At the r²SCAN+rVV10 level, a C atom (in CH3O3S; bonded to 3 H and S) of the adsorbed product of the step OH* + MeSO3H → O3SMe* + H2O on OH-terminated amorphous SiO₂ (4.1 OH nm⁻²) (coverage 0.69 per nm²) (remark: one small patch, and a learned potential made the glass; the surface is metastable, as it has a lower form; the product may have lower forms) shows a bond length C-H of 1.09 Å, a bond length C-S of 1.76 Å and a height above the adsorbate-free surface's top heavy atom of 1.5 Å.
At the r²SCAN+rVV10 level, a C atom (in C5HF6O2; bonded to H and 2 C) of reacted hexafluoroacetylacetone (enol) (split into C5HF6O2 (on Ti) and H (on O)) on TiO₂(101) (anatase, clean surface) (coverage 0.86 per nm²) (remark: other products may be lower) shows a bond length C-H of 1.08 Å, a shortest bond length C-C of 1.39 Å, a longest bond length C-C of 1.40 Å and a height above the adsorbate-free surface's top heavy atom of 2.9 Å.
At the r²SCAN+rVV10 level, a C atom (bonded to H, C and N; 1.0 Å above the adsorbate-free surface's top heavy atom) of intact adsorbed imidazole on OH-terminated amorphous Al₂O₃ (7.2 OH nm⁻²) (coverage 0.90 per nm²) (remark: one small patch, and a learned potential made the glass; the surface is metastable, as it has a lower form) shows a bond length C-H of 1.08 Å, a bond length C-C of 1.36 Å and a bond length C-N of 1.38 Å.
At the r²SCAN+rVV10 level, a C atom (bonded to 3 H and S) of intact adsorbed MeSH on uncovered (110) face of tungsten (coverage 0.88 per nm²) (remark: at best metastable, as a reacted form is lower) shows a bond length C-H of 1.09 Å, a bond length C-S of 1.82 Å and a height above the adsorbate-free surface's top heavy atom of 3.4 Å.